DFT results

Compound; Space group; Case; Method; Remark; Result
ZnInGaO4; R3m; Ca on Ga's site, ordered model, charge -1, no free-carrier scattering, 1e20 defects/cm³, averaged over directions; PBEsol (partly with r2SCAN force constants) + T-matrix and Boltzmann transport; "the same calculation in r2SCAN missed its lab check on dopants that give free carriers; the defect's scattering is probably a little low; the real, disordered material conducts heat much less well"; "κ_L (300 K, boundary MFP 20 nm) 5.02 W m⁻¹ K⁻¹; κ_L (300 K, boundary MFP 100 nm) 8.69 W m⁻¹ K⁻¹; κ_L (300 K, boundary MFP 1000 nm) 14.6 W m⁻¹ K⁻¹"
Si(CH3)(OH)/W(110) adsorption system; -; -; rev-vdW-DF2; -; "smallest bond length between Si of the adsorbate and W of the surface 2.52 angstrom; smallest bond length between O of the adsorbate and W of the surface 2.22 angstrom; carbon–hydrogen bond length in the adsorbate 1.10 angstrom; carbon–silicon bond length in the adsorbate 1.88 angstrom; silicon–oxygen bond length in the adsorbate 1.82 angstrom; oxygen–hydrogen bond length in the adsorbate 0.98 angstrom"
native-oxide model for ruthenium consisting of a disordered RuO2 layer on Ru(0001) with 3.8 OH per square nanometre; -; reaction O-H* + Hf(NMe2)4 → O-Hf(NMe2)3* + HNMe2 (Hf(NMe2)4 = tetrakis(dimethylamido)hafnium), 10 Pa gas pressure, 1.57 nm² cell; transition-state theory on r2SCAN+rVV10; "this method missed its lab check on sticking probabilities; a structure isn't fully relaxed; includes a change of the surface's moments; includes a rearrangement of the surface; one patch of a glass that a learned potential made"; "log10 of the net rate per site in s⁻¹ at 150 °C, for this reaction in the absence of competing ones 4.1; log10 of the net rate per site in s⁻¹ at 250 °C, for this reaction in the absence of competing ones 4.1; log10 of the net rate per site in s⁻¹ at 350 °C, for this reaction in the absence of competing ones 4.0; log10 of the net rate per site in s⁻¹ at 450 °C, for this reaction in the absence of competing ones 4.0"
SiH3⁺ + Rh(CO)2 + 2e⁻ fragmentation channel of gas-phase Rh(SiH3)(CO)2 under electron impact; -; -; CCSD(T)//ωB97X-D3(BJ); not checked against measurements; E_th (thermochemical, 0 K) 11.10 eV
non-polar orthorhombic HfO2 (space group Pbcn); -; film constrained in plane to the (001) net of the polar phase, biaxially strained by -1%, in its own energetically favored orientation; HSE06 on r2SCAN+rVV10 geometries; not checked against measurements; calculated E_gap 6.59 eV
gaseous MoCl5(SMe2)⁻; -; triplet, anion of: pentachloro(dimethyl sulfide)molybdenum; B2GP-PLYP-D3(BJ)//ωB97X-D3(BJ); the singlet is spin-contaminated, so the true gap is probably about twice this; E(singlet) − E(triplet) 0.36 eV
amorphous Hf0.5Zr0.5O2 film on amorphous SiO2; -; "O atom (bonded to 1 Si at 1.67 Å and 2 Zr at 2.18 Å; 0.6 Å into the amorphous Hf0.5Zr0.5O2 from the interface) in a stack"; r2SCAN ΔSCF on HSE06 geometries; "atoms' shifts narrowly missed their lab check; one small model of the interface"; ΔBE(O 1s) vs. the amorphous Hf0.5Zr0.5O2 interior mean 1.35 eV
Gd in place of Hf at the 180° domain wall on (100) in polar orthorhombic (Pca21) HfO2; -; with the tetragonal pattern kept and the polar layers in register, charge -1, defect at (0.5, 0, 0.5) of the non-polar parent's cell, one defect per 51 Å² of wall, wall moving with oxygen staying in its cation tetrahedron; r2SCAN on r2SCAN+rVV10 geometries; "not checked against measurements; the fixed cell favours places midway through a step; depends on the cell's width; uncorrected for its images' field, which can attract the wall"; "barrier to the wall stepping through the defect in the more favorable direction 0.166 eV; activation energy for the domain wall to step through the defect (harder direction) 0.169 eV; maximum cumulative energy rise as the domain wall passes the defect, easier direction 0.377 eV; overall migration barrier of the domain wall past the defect in the harder direction 0.381 eV"
OH/Ni(111) adsorption system; -; -; rev-vdW-DF2; -; "adsorbate net charge from Bader charge analysis -0.53 e; ΔΦ (after minus before adsorption) at one adsorbate per 0.85 nm² -0.55 eV; largest harmonic frequency of the adsorbed species 3640 cm-1"
otherwise clean Si(001)-2×1; -; reaction H* + H* → H2(g) (recombinative desorption) at neighbouring atoms of two dimers in one row (Si-H and Ge-H), 2.36 nm² cell; r2SCAN+rVV10; "not checked against measurements; the reference surface relaxed to a lower form"; "ΔE_rxn (separated products) 1.52 eV; reaction energy with products still adsorbed 1.46 eV; desorption energy of the gaseous product 0.06 eV"
elementary step SiHCl* → SiCl* + H* on the Si-terminated (210) surface of TiSi (cell with b < c < a); -; -; harmonic transition-state theory on RPBE//rev-vdW-DF2; -; "log₁₀ of the forward rate constant k_f (s⁻¹) at 200 °C 8.0; log₁₀ of the forward rate constant k_f (s⁻¹) at 300 °C 9.0; log₁₀ of the forward rate constant k_f (s⁻¹) at 400 °C 9.7; log10 of the backward rate constant in site⁻¹ s⁻¹ at 300 °C and unit coverages 11.4"
a free-standing (100) film of 6 cation layers cut from monoclinic (P21/c) ZrO2; -; with 2 NH3 taken up on each face per 28 Å² cell; r2SCAN on r2SCAN+rVV10 geometries; "not checked against measurements; sensitive to the arrangement of H"; absolute electrostatic potential energy difference between the vacuum regions on either side of the slab 0.00 eV
Ti(NH2)F2* → Ti(NH2)F* + F* on N/Ti-terminated TiN(100); -; -; harmonic transition-state theory on r2SCAN+rVV10//rev-vdW-DF2; the same calculation in rev-vdW-DF2 missed its lab check on barriers; "log₁₀ of the forward rate constant k_f (s⁻¹) at 200 °C -2.6; log₁₀ of the forward rate constant k_f (s⁻¹) at 300 °C 0.1; log₁₀ of the forward rate constant k_f (s⁻¹) at 400 °C 1.9; log10 of the backward rate constant in site⁻¹ s⁻¹ at 300 °C and unit coverages 5.5"
amorphous Al2O3 surface with an OH density of 7.2 nm⁻²; -; reaction O-H* + HfI4 → O-HfI3* + HI, 1.11 nm² supercell; r2SCAN+rVV10; "not checked against measurements; one patch of a glass that a learned potential made; other bonds change too; the slab has a lower form"; "reaction energy from the separated reactants to the adsorbed products -1.54 eV; reaction energy to the fully separated products, referenced to the separated reactants -1.05 eV; desorption energy of the gaseous by-product 0.49 eV"
SiCl2I2_ad → SiCl2I_ad + I_ad on IrSi (011) (Si-terminated, axes b < a < c); -; -; r2SCAN+rVV10//rev-vdW-DF2; not checked against measurements; reaction energy E_rxn, non-interacting separate adsorbates -2.02 eV
non-crystalline In–Ga–Zn oxide with [In]:[Ga]:[Zn] = 2:2:1; -; O atom (bonded to 2 In, 1 Ga and 1 Zn at 1.97 to 2.21 Å), quenched sample no. 2, free of defects; HSE06 on r2SCAN geometries; "such values missed their lab check; a learned potential made the glass"; ¹⁷O NMR quadrupolar coupling parameter C_Q 1.95 MHz
AbA/CaC/AcA/CaC polytype of 4-layer MoSe2; -; stacking order: bottom → top, anions: uppercase; DFT (LDA); not checked against measurements; "VBM relative to the vacuum level above -5.194 eV; CBM energy referenced to the top-surface vacuum level -4.355 eV"
YCo2Si2; I4/mmm; (111) single crystal, transport along [1-10], fully diffuse surface scattering (p = 0); r2SCAN + a Boltzmann size-effect model; "not checked against measurements; its bulk resistivity comes from a calculation that missed its lab check"; "thin-film resistivity at 295 K and 5 nm thickness 31.3 μΩ·cm; thin-film resistivity at 295 K and 10 nm thickness 24.0 μΩ·cm; thin-film resistivity at 295 K and 20 nm thickness 20.1 μΩ·cm"
gas-phase reaction TaCl4(OH) → TaCl3(OH) + Cl; -; -; ωB97M(2)//PBE0-D3(BJ); -; bond strength as the dissociation enthalpy at T = 298 K 372.8 kJ/mol
α-GeTe; -; boron interstitial defect (B_i); r2SCAN+rVV10; "the spin is unsure; a lower state may be missing; this charge state isn't settled"; "B site-projected magnetic moment inside the PAW augmentation sphere, defect charge 0 0.10 μB; B site-projected magnetic moment inside the PAW augmentation sphere, defect charge -2 0.10 μB"
Hf (hcp) bicrystal with a (22-45) symmetric tilt boundary, rotation axis [1-100]; -; -; DFT-PBEsol; "not checked against measurements; may depend on the cell's size; the boundary is a wide layer"; W_sep (work of separation) 3.47 J/m²
c-Si; -; silicon interstitial (Si_i), charge -1, spin 1/2, about C2v symmetry, nucleus: Si with 4 Si at 2.34 to 2.35 Å, 3.98 Å from the atom with the most spin, mean of 4 alike; r2SCAN on HSE06 geometries; "probably depends on the cell's size; sensitive to the k-mesh"; net unpaired spin inside the atomic Voronoi polyhedron 0.010 electrons
β-ZrF4(-111); -; reaction Zr* + NH3(g) → Zr(NH3)* at a top Zr atom (originally bonded to 6 F), 1.80 nm² cell; HSE06-D3(BJ)//r2SCAN+rVV10; "not checked against measurements; a state may be metastable"; reaction energy ΔE for taking up the ligand -1.17 eV
bare β-Si3N4(0001); -; "Cl atom (in Cl3Hf; bonded to Hf, and to Si of the surface; one of 3 alike) of the adsorbed product of the step HfCl4 → HfCl3* + Cl*, coverage 0.67 per nm²"; HSE06 ΔSCF on r2SCAN+rVV10 geometries; "its lab check passed, but had no case like this; the surface is metastable, as it has a lower form; the product may have lower forms"; Cl 2p3/2 core ionization energy (relative to the vacuum level of the surface with no adsorbate, calibrated using one experimental peak) 206.02 eV
Nb2SnC MAX phase; -; (11-20) single crystal, transport along [1-100], fully diffuse surface scattering (p = 0); r2SCAN + a Boltzmann size-effect model; "not checked against measurements; its bulk resistivity comes from a calculation that missed its lab check"; "square-wire resistivity at 295 K and 5 nm linewidth 28.0 μΩ·cm; square-wire resistivity at 295 K and 10 nm linewidth 21.2 μΩ·cm; square-wire resistivity at 295 K and 20 nm linewidth 17.6 μΩ·cm"
the reaction C2H5* + O* → C2H4* + OH* on Pt(111); -; -; harmonic transition-state theory on optB88-vdW//rev-vdW-DF2; the same calculation in rev-vdW-DF2 missed its lab check on barriers; "common logarithm of the rate constant of the forward reaction in s⁻¹ per site, at 200 °C and unit coverages -0.4; common logarithm of the rate constant of the forward reaction in s⁻¹ per site, at 300 °C and unit coverages 1.8; common logarithm of the rate constant of the forward reaction in s⁻¹ per site, at 400 °C and unit coverages 3.3; log10 of the backward rate constant in site⁻¹ s⁻¹ at 300 °C and unit coverages 0.6"
CCHCH2CCCHCHC/Ir(111) adsorption system; -; -; rev-vdW-DF2; this method missed its lab check; formation energy with CH4(g) and H2(g) as reference states 7.23 eV
hydrogenated amorphous silicon carbonitride (a-SiCN:H, 21 at.% H, Si46N32C26H28 cell); -; one triplet O2 molecule, at the minimum-energy site of one simulation cell, centre 2.13 Å from the closest atom of the guest-free glass, closest contact O···H = 2.39 Å; r2SCAN on r2SCAN+rVV10 geometries; "not checked against measurements; the glass is a bond-switching model; bonds of the glass change; the search can miss sites where the gas takes an electron or reacts; for the intact gas, which may also react with the glass"; insertion energy (from the gas phase, negative when bound) -0.02 eV
lone Pd adatom on a single pseudomorphic Pd layer supported on Ru(0001); -; -; RPBE; "the same calculation in r2SCAN+rVV10 missed its lab check on metal adatoms; the added element's arrangement is assumed"; energy change on adsorbing an isolated atom on the surface (negative if bound) -2.085 eV
gas-phase dissociative ionization e⁻ + Te(SiMe3)Cl → Te(SiMe3)⁺ + Cl + 2 e⁻; -; -; ωB97M-V//ωB97X-D3(BJ); not checked against measurements; E_th (thermochemical, 0 K) 10.52 eV
(Ga,Ta)-codoped Hf0.5Zr0.5O2 in the non-polar Pbcn phase, with Ga on 6.25% and Ta on 6.25% of cation sites; -; zero external stress, random alloy modelled by one Hf14Zr14Ga2Ta2O64 SQS; r2SCAN+rVV10; not checked against measurements; energy relative to the polar orthorhombic Pca2_1 phase 52.7 meV per formula unit
(Al + Ta)-doped rutile TiO2 (8-f.u. cell, Ti sites substituted with 1 Al and 1 Ta); -; energetically preferred among sampled configurations, (110) thin film coherent with SnO2, Cm structure, axes a ≤ b of the rutile parent cell; DFT (LDA); "the same calculation in PBEsol on the r2SCAN+rVV10 structure missed its lab check; functionals give different space groups; for one orientation of the dopants"; "high-frequency dielectric constant along a 6.33; ε_∞ along b 6.33; high-frequency dielectric constant along c 6.57"